MACE-MPA-0 (machine-learned potential) run on Sr₂CaSnTe₄ [P2/m], Pb_Sn, 1 in 4 finished: substitutional energy = -0.39 eV
HSE06 run on Ga₂Al [P4/mmm], In_Ga, 1 in 36 finished: substitutional energy = 0.23 eV